Task: estimate the HSE06 result for amorphous Al47Mg33Si20 oxide (remark: a learned potential made the glass).
Answer: theoretical band gap including tail states 5.25 eV

Task: estimate the HSE06 result for amorphous Si59Al41 oxide (remark: a learned potential made the glass).
Answer: theoretical band gap including tail states 5.83 eV

Task: estimate the HSE06 result for amorphous SiO2-MgO (molar ratio 89:11) (remark: a learned potential made the glass).
Answer: theoretical band gap including tail states 5.89 eV

Task: estimate the HSE06 result for amorphous Si85Sr15 oxide (remark: a learned potential made the glass).
Answer: theoretical band gap including tail states 5.48 eV

Task: estimate the r2SCAN result for amorphous SrO-SiO2 (molar ratio 57:43) (remark: a learned potential made the glass).
Answer: theoretical band gap including tail states 4.06 eV

Q: What does HSE06 give for silicon magnesium yttrium oxynitride glass (Si0.53Mg0.33Y0.14O0.868N0.488) (remark: a learned potential made the glass)?
A: The theoretical band gap including tail states is 4.32 eV.

Q: What does HSE06 give for amorphous SiO2-MgO (molar ratio 65:35) (remark: a learned potential made the glass)?
A: The theoretical band gap including tail states is 5.50 eV.

Q: What does HSE06 give for amorphous Si0.52Sc0.23Al0.15La0.1O1.26N0.33 (remark: a learned potential made the glass)?
A: The theoretical band gap including tail states is 4.62 eV.

Task: estimate the HSE06 result for amorphous SiO2-La2O3-Al2O3 (molar ratio 73.4:16.5:10.1) (remark: a learned potential made the glass).
Answer: theoretical band gap including tail states 5.88 eV

Q: What does HSE06 give for amorphous Si68Al25Y7 oxide (remark: a learned potential made the glass)?
A: The theoretical band gap including tail states is 5.76 eV.

Task: estimate the r2SCAN result for amorphous SiO2-SrO-Al2O3-Sc2O3 (molar ratio 44.6:41.1:8.6:5.7) (remark: a learned potential made the glass).
Answer: theoretical band gap including tail states 4.22 eV

Task: estimate the HSE06 result for amorphous La2O3-Al2O3-SiO2 (molar ratio 41:23:36.1) (remark: a learned potential made the glass).
Answer: theoretical band gap including tail states 5.45 eV

Task: estimate the HSE06 result for amorphous SiO2-Ta2O5-Y2O3 (molar ratio 73.4:17.7:8.9) (remark: a learned potential made the glass).
Answer: theoretical band gap including tail states 5.15 eV

Q: What does HSE06 give for amorphous Si0.61Mg0.39O0.93N0.46 (remark: a learned potential made the glass)?
A: The theoretical band gap including tail states is 4.34 eV.

Q: What does r2SCAN give for amorphous SiO2-MgO-La2O3-Al2O3 (molar ratio 55.3:27.1:11.8:5.9) (remark: a learned potential made the glass)?
A: The theoretical band gap including tail states is 4.27 eV.

Q: What does HSE06 give for amorphous Si68Al20La12 oxynitride with 22% N (remark: a learned potential made the glass)?
A: The theoretical band gap including tail states is 4.52 eV.

Task: estimate the HSE06 result for amorphous Si0.63Mg0.37O1.4N0.16 (remark: a learned potential made the glass).
Answer: theoretical band gap including tail states 4.91 eV

Q: What does HSE06 give for amorphous Al2O3-SiO2-La2O3 (molar ratio 36:56.1:7.9) (remark: a learned potential made the glass)?
A: The theoretical band gap including tail states is 5.70 eV.

Task: estimate the r2SCAN result for amorphous Al2O3-SiO2-Ta2O5 (molar ratio 55.2:40:4.8) (remark: a learned potential made the glass).
Answer: theoretical band gap including tail states 4.30 eV

Task: estimate the r2SCAN result for amorphous Mg60Si40 oxide (remark: a learned potential made the glass).
Answer: theoretical band gap including tail states 4.12 eV

Q: What does r2SCAN give for amorphous Si61Ta39 oxide (remark: a learned potential made the glass)?
A: The theoretical band gap including tail states is 4.17 eV.

Task: estimate the HSE06 result for amorphous Si58La28Y14 oxynitride with 36% N (remark: a learned potential made the glass).
Answer: theoretical band gap including tail states 4.00 eV

Task: estimate the r2SCAN result for amorphous Si35Al30Y18Ta17 oxide (remark: a learned potential made the glass).
Answer: theoretical band gap including tail states 4.28 eV

Q: What does r2SCAN give for amorphous Al43Si40La17 oxynitride with 32% N (remark: a learned potential made the glass)?
A: The theoretical band gap including tail states is 3.20 eV.

Q: What does r2SCAN give for amorphous Al2O3-SiO2 (molar ratio 42.9:57.1) (remark: a learned potential made the glass)?
A: The theoretical band gap including tail states is 4.47 eV.

Q: What does r2SCAN give for amorphous SiO2 (remark: a learned potential made the glass)?
A: The theoretical band gap including tail states is 6.02 eV.

Q: What does r2SCAN give for amorphous SiO2-MgO (molar ratio 71:29) (remark: a learned potential made the glass)?
A: The theoretical band gap including tail states is 4.37 eV.

Q: What does HSE06 give for amorphous Al2O3-La2O3-SiO2 (molar ratio 28.1:28.1:43.8) (remark: a learned potential made the glass)?
A: The theoretical band gap including tail states is 5.36 eV.

Q: What does HSE06 give for amorphous Mg64Al20Si16 oxide (remark: a learned potential made the glass)?
A: The theoretical band gap including tail states is 4.87 eV.

Q: What does r2SCAN give for amorphous Si88La12 oxynitride with 20% N (remark: a learned potential made the glass)?
A: The theoretical band gap including tail states is 3.59 eV.

Task: estimate the HSE06 result for amorphous SiO2-Y2O3-Ta2O5 (molar ratio 74.2:18.2:7.5) (remark: a learned potential made the glass).
Answer: theoretical band gap including tail states 5.28 eV

Q: What does HSE06 give for amorphous Si0.58Al0.28Y0.14O1.26N0.35 (remark: a learned potential made the glass)?
A: The theoretical band gap including tail states is 4.46 eV.